Simulation summary

| Formula | Symmetry | System | Functional | Result |
|---|---|---|---|---|
| LuInO₃ | R3c, No. 161 | on the lattice of LuBiO3 | optB88-vdW | electron band mass 0.26 m_e |
| MnRuRhGa | R3m, No. 160 | at 3 GPa | r2SCAN | calculated band gap 0.00 eV |
| MgZnSe₂ | P3m1, No. 156 | +3% uniaxial strain along [0001] | r2SCAN | direction-averaged hole mass m_h (harmonic mean) 0.444 m_e; strain-induced change in total energy 5.564 meV per atom; stress along the uniaxial loading direction (positive for tension) 2.530 GPa |
| Mg2SnS4 | I-42m | - | r2SCAN | shear modulus (VRH average) 14.18 GPa; polycrystalline Young's modulus (Hill) 36.97 GPa; elastic tensor component C11 41.22 GPa; elastic tensor component C12 21.16 GPa; elastic tensor component C13 29.39 GPa |
| CsBrF6 | R-3m | +3% uniaxial strain along [0001] | HSE06 | lattice parameter a 5.812 Å; lattice parameter c 16.53 Å; density 3.367 g/cm3; mean NN distance 2.050 Å; shortest Cs nearest-neighbour distance 3.355 Å; longest Cs bond length in the first coordination shell 3.355 Å |
| AlBAs₂ | Cm, No. 8 | - | PBEsol | cell volume per atom 18.1 Å^3/atom |
| Cu₅Co₇ | P3m1, No. 156 | on the lattice of Ru5Co7 | MGGAC | magnetic moment per atom 1.08 μ_B/atom |
| Cd₂HgZnTe₄ | Cm, No. 8 | +4.5% shear strain between [001] and [010] | AK13 | calculated minimum direct band gap 1.164 eV |